First-principles data

Formula & Symmetry & Functional & Result \\
\hline
KAcZn2H8 & P-3 & DFT-r2SCAN & nearest neighbours (Zn–H) 1.60 Å; nearest neighbours (Ac–H) 2.56 Å; nearest neighbours (K–H) 2.61 Å \\
Mg14NiCrO16 & No. 123 & r2SCAN+U & nearest neighbours (Mg–O) 2.05 Å; nearest neighbours (Cr–O) 2.08 Å; nearest neighbours (Ni–O) 2.13 Å \\
CuMo6Se6 & No. 12 & r2SCAN+rVV10 & nearest neighbours (Cu–Se) 2.39 Å; nearest neighbours (Mo–Se) 2.59 Å \\
CaIrGeSi2 & No. 107 & DFT-r2SCAN & nearest neighbours (Ir–Si) 2.36 Å; nearest neighbours (Ir–Ge) 2.43 Å; nearest neighbours (Ca–Ge) 3.11 Å \\
Rb2PuF7 & No. 15 & DFT-r2SCAN & nearest neighbours (Pu–F) 2.12 Å; nearest neighbours (Rb–F) 2.79 Å \\
C9H11N3O2S & No. 9 & r2SCAN+rVV10 & nearest neighbours (C–S) 1.70 Å \\
LiHoPtSn & No. 216 & DFT-r2SCAN & nearest neighbours (Ho–Pt) 2.89 Å; nearest neighbours (Li–Ho) 2.89 Å; nearest neighbours (Li–Sn) 2.89 Å \\
MgNi2Zn2 & No. 127 & DFT-r2SCAN & nearest neighbours (Ni–Zn) 2.42 Å; nearest neighbours (Mg–Mg) 2.72 Å \\
MnAu2(CN)8·8H2O & No. 2 & r2SCAN+rVV10 & nearest neighbours (O–H) 0.97 Å; nearest neighbours (C–N) 1.15 Å; nearest neighbours (Au–C) 1.99 Å; nearest neighbours (Mn–O) 2.14 Å \\
fcc Pa & - & DFT-r2SCAN & nearest neighbours (Pa–Pa) 3.29 Å \\
Rb3GaPb4 & No. 59 & DFT-r2SCAN & nearest neighbours (Ga–Pb) 2.84 Å; nearest neighbours (Rb–Ga) 3.63 Å; nearest neighbours (Rb–Pb) 3.67 Å \\
Y6GaAl2 & No. 71 & DFT-r2SCAN & nearest neighbours (Al–Al) 2.56 Å; nearest neighbours (Y–Al) 2.94 Å; nearest neighbours (Y–Ga) 3.12 Å \\
Ba2V2TeO10 & Pbca & DFT-r2SCAN & nearest neighbours (V–O) 1.65 Å; nearest neighbours (Te–O) 1.89 Å; nearest neighbours (Ba–O) 2.71 Å \\
Ca4Ga2Si5 & P2/m & DFT-r2SCAN & nearest neighbours (Ga–Ga) 2.36 Å; nearest neighbours (Si–Si) 2.36 Å; nearest neighbours (Ga–Si) 2.39 Å; nearest neighbours (Ca–Si) 3.01 Å \\
Na2SnAs2Se6 & No. 147 & r2SCAN+rVV10 & nearest neighbours (As–Se) 2.42 Å; nearest neighbours (Sn–Se) 2.71 Å; nearest neighbours (Na–Se) 2.99 Å \\
Sr2Ca3Au4 & No. 14 & DFT-r2SCAN & nearest neighbours (Au–Au) 2.89 Å; nearest neighbours (Ca–Au) 3.03 Å; nearest neighbours (Sr–Au) 3.26 Å \\
Ag7ZnGa2Sn2 & No. 65 & DFT-r2SCAN & nearest neighbours (Ag–Ag) 2.80 Å; nearest neighbours (Ag–Ga) 2.80 Å; nearest neighbours (Ag–Sn) 2.85 Å; nearest neighbours (Ag–Zn) 2.86 Å \\
Rb2CoMnSe4 & No. 70 & r2SCAN+rVV10 & nearest neighbours (Co–Se) 2.33 Å; nearest neighbours (Mn–Se) 2.37 Å; nearest neighbours (Rb–Se) 3.48 Å \\
KCu2PdBr8 & No. 2 & r2SCAN+rVV10 & nearest neighbours (Cu–Br) 2.34 Å; nearest neighbours (Pd–Br) 2.53 Å; nearest neighbours (K–Br) 3.29 Å \\
Sc6Pd5Ge & Immm & DFT-r2SCAN & nearest neighbours (Sc–Pd) 2.83 Å; nearest neighbours (Sc–Ge) 2.87 Å \\
BaRh2Ga3 & No. 63 & DFT-r2SCAN & nearest neighbours (Rh–Ga) 2.50 Å; nearest neighbours (Ba–Ga) 3.29 Å \\
MnNp2I8 & No. 12 & r2SCAN+U+rVV10 & nearest neighbours (Mn–I) 2.90 Å; nearest neighbours (Np–I) 3.11 Å \\
Y3Ga3Cr2O12 & No. 230 & r2SCAN+U & nearest neighbours (Ga–O) 1.84 Å; nearest neighbours (Cr–O) 2.00 Å; nearest neighbours (Y–O) 2.34 Å \\
KCuPu2S4 & Cmcm & DFT-r2SCAN & nearest neighbours (Cu–S) 2.31 Å; nearest neighbours (Pu–S) 2.76 Å; nearest neighbours (K–S) 3.18 Å \\